Computed values

Q: What does r²SCAN give for Ar$_{i}$ in cubic NW [Pm-3m] (Ar occupying the site of a dislodged N atom, at 1 bar Ar partial pressure, if no compound precipitates) (remark: not checked against measurements; the lowest interstitial has a host atom off its site, which may take a high barrier to reach; in the undisturbed crystal it would dissolve less, bind to vacancies much more strongly and perhaps move faster; the small cell strains the interstitial, raising its energy)?
A: The log10 of the argon solubility (atoms per host atom) at 100 °C is -130.3, the log10 of the argon solubility (atoms per host atom) at 400 °C is -75.0 and the log10 of the argon solubility (atoms per host atom) at 800 °C is -49.3.

Q: What does r²SCAN+rVV10 on rescaled r²SCAN geometries give for Ar$_{i}$ in orthorhombic MoN [Pnma] (Ar occupying the site of a dislodged N atom, at 1 bar Ar partial pressure, if no compound precipitates) (remark: not checked against measurements; the defect's cell may have distorted, which slightly raises its energy; the small cell strains the interstitial, raising its energy)?
A: The log10 of the argon solubility (atoms per host atom) at 100 °C is -178.6, the log10 of the argon solubility (atoms per host atom) at 400 °C is -102.1 and the log10 of the argon solubility (atoms per host atom) at 800 °C is -66.7.